{"compound": "rutile SnO2", "space_group": "P42/mnm", "system": "Ba on Sn's site", "method": "r2SCAN", "distance from the Ba atom to its nearest neighbour, O (charge +2) [Å]": 2.29, "displacement of the Ba atom from the lattice site (charge +2) [Å]": 0.71, "distance from the Ba atom to its nearest neighbour, O (charge 0) [Å]": 2.25, "displacement of the Ba atom from the lattice site (charge 0) [Å]": 0.54, "distance from the Ba atom to its nearest neighbour, O (charge -1) [Å]": 2.31, "displacement of the Ba atom from the lattice site (charge -1) [Å]": 0.55}